First-principles data

Ti<sub>2</sub>CoPdCu<sub>2</sub>Al<sub>2</sub> (space group P-4m2, #115) was studied in r²SCAN, where its maximum integrated spin magnetization within an atomic sphere equals 1.44 μB. Within r²SCAN+rVV10, Tl2NbBr4F2 (space group I4/mmm) is found to have a T<sub>N</sub> of 6.4 K, a MFA critical temperature T<sub>c</sub> of 16 K, a Weiss temperature θ<sub>W</sub> of -30 K, a bandwidth of spin-wave excitations of 12 meV and a maximum magnon velocity v<sub>max</sub> of 9.7 km s⁻¹. Within r²SCAN, HfTi<sub>2</sub>Mo (space group P4/mmm, #123) is found to have an interband imaginary permittivity ε″ at 0.5 eV of 74, an interband imaginary permittivity ε″ at 0.75 eV of 52, an interband imaginary permittivity ε″ at 1 eV of 29, an interband imaginary permittivity ε″ at 1.25 eV of 23, an interband imaginary permittivity ε″ at 1.5 eV of 26 and an interband imaginary permittivity ε″ at 2 eV of 22. Within r²SCAN+rVV10, Zn(H<sub>2</sub>PO<sub>4</sub>)<sub>2</sub>·2H<sub>2</sub>O (space group P2<sub>1</sub>/c, #14) is found to have a calculated energy band gap of 5.63 eV.